Simulation summary

When ZrV4W [#216] (under 6 GPa) is calculated with r²SCAN+rVV10, the volume is 14.6 Å³/atom.
We ran PBEsol on Na3TeO3F3 [#146] (under 12 GPa) and found that its volume is 11.4 Å³/atom.